Calculated properties

r2SCAN gives AlCr$_3$VS$_8$ (space group R3m) a magnetic moment of 0.00 μB/atom. r2SCAN predicts that CaAs$_2$ (space group Pnma) has a volume of 23.1 Å³/atom. r2SCAN+rVV10 predicts that CsCdRuBr$_6$ (space group C2) has a site moments (Ru) of 0.77 μB. r2SCAN gives Y$_2$CoPd (space group P4/mmm) a plasma frequency of 4.89 eV, a rms Fermi velocity of 6.45 ×10⁵ m/s, a resistivity times mean free path of 13.7 ×10⁻¹⁶ Ω m², a lowest plasma frequency of 4.61 eV, a highest plasma frequency of 5.03 eV and a resistivity times mean free path along best axis of 12.7 ×10⁻¹⁶ Ω m². r2SCAN+rVV10 predicts that CsMnP (space group P4/nmm) has a bulk modulus of 25 GPa. r2SCAN gives Ca2Ag7 (space group Cmcm) a plasma frequency of 4.66 eV, a rms Fermi velocity of 7.13 ×10⁵ m/s, a resistivity times mean free path of 17.0 ×10⁻¹⁶ Ω m², a lowest plasma frequency of 4.39 eV, a highest plasma frequency of 5.07 eV and a resistivity times mean free path along best axis of 15.2 ×10⁻¹⁶ Ω m². r2SCAN+rVV10 predicts that BaCd$_2$AsP (space group P3m1) has a quadrupole coupling size (As) of 7.34 MHz, a highest NQR line (As) of 3.67 MHz, a field gradient Vzz (P) of -1.46 ×10²¹ V/m² and a field gradient's asymmetry (P) of 0.00. r2SCAN gives Rh6ZnAs4 (space group P-6m2) a states at the Fermi level of 0.39 per eV per atom.